Computed values

compound, case, method, remark, result
InGaZnO4 quenched into the amorphous state at 270 K ps⁻¹, "O atom (of a hydroxyl; neighbours Zn at 2.09 Å (which has 4 O), In at 2.28 Å (6 O), In at 2.52 Å (6 O); H at 0.977 Å; 0.98 Å from the defect) at interstitial H (charge +1; as a hydroxyl; nearest metals Zn at 2.4 Å, Zn at 2.6 Å, In at 2.7 Å, Ga at 3.0 Å and In at 3.0 Å), 1 eV broadening, energy scale calibrated to ZnO's measured peak", r²SCAN with half a core hole, such values missed their lab check; a learned potential made the glass; includes a lasting rearrangement of the glass, "O K-edge onset energy (σ = 0.25 Mb) 532.58 eV; centre of gravity of the oxygen K-edge X-ray absorption spectrum over 528–548 eV 539.60 eV; E_peak (O K-edge XAS, peak 1 of 2) 540.0 eV; absorption peak position E_peak at the O K edge (peak 2 of 2) 544.3 eV"
amorphous InZnO_x (In/Zn = 1/5), "O atom (neighbours Zn at 1.96 Å (which has 5 O), Zn at 2.00 Å (4 O), In at 2.10 Å (5 O), In at 2.35 Å (6 O)), defect-free, quenched sample 6, 1 eV broadening, energy scale calibrated to ZnO's measured peak", r²SCAN with half a core hole, such values missed their lab check; a learned potential made the glass, "O K-edge onset energy (σ = 0.25 Mb) 531.12 eV; centre of gravity of the oxygen K-edge X-ray absorption spectrum over 528–548 eV 538.94 eV; E_peak (O K-edge XAS, peak 1 of 3) 533.0 eV; absorption peak position E_peak at the O K edge (peak 2 of 3) 539.0 eV; O K-edge XAS peak energy E_peak (3rd of 3) 543.3 eV"